Computed values

Q: What does r2SCAN meta-GGA give for monoclinic La$_{5}$NO$_{2}$S$_{4}$ [C2/m, no. 12]?
A: The mean nearest-neighbour (NN) distance of sulfur for a coordination number of 3 is 2.956 Å.

Q: What does DFT (PBEsol) give for Rh-site Ir (Ir$_{Rh}$) in cubic TaNbMoRh [F$\bar{4}$3m, no. 216] (1 in 8)?
A: The electronic DOS in a window of about ±0.4 eV centered on the Fermi energy is 0.875 states/eV per atom.

Q: What does DFT (PBEsol) give for Co-site Mo (Mo$_{Co}$) in orthorhombic CoNiSi [Pnma, no. 62] (25% Mo)?
A: The electronic DOS in a window of about ±0.4 eV centered on the Fermi energy is 0.881 states/eV per atom, the spin polarisation in the vicinity of the Fermi level is -18.52 %, the total magnetization of the cell is 1.805 μ_B and the largest atomic spin magnetic moment is 0.777 μ_B.

Q: What does r2SCAN+rVV10 give for Au-site Ni (Ni$_{Au}$) (site 2 of 4) in tetragonal Au$_{9}$AgIn$_{2}$ [P4/mmm, no. 123] (1 in 18)?
A: The electronic DOS in a window of about ±0.4 eV centered on the Fermi energy is 0.327 states/eV per atom.

Q: What does HSE06 hybrid DFT give for Ru6CuIr2Co6 [Cm] (remark: not the ground state; doubtful: it includes the strain energy of another functional's geometry)?
A: The formation enthalpy is 0.13 eV per atom.

Task: estimate the r2SCAN meta-GGA result for neutral antisite Ti on the Ga sublattice (Ti$_{Ga}$) (next to 4 Ga, 1 Hf and 7 Ti) in orthorhombic HfTi$_{5}$Ga$_{6}$ [Immm, no. 71] (36-atom cell, from the pure elements).
Answer: formation enthalpy 1.22 eV

Q: What does DFT (PBEsol) give for W-site Nb (Nb$_{W}$) in trigonal TaWMo$_{3}$N$_{5}$ [P3m1, no. 156] (1 in 4)?
A: The electronic DOS in a window of about ±0.4 eV centered on the Fermi energy is 0.474 states/eV per atom.

Q: What does rVV10 give for an atomically thin sheet of monoclinic Pt$_{3}$TeS$_{2}$Se$_{3}$ [Cm, no. 8] (1 layer) (remark: doubtful)?
A: The ionisation energy is 5.53 eV.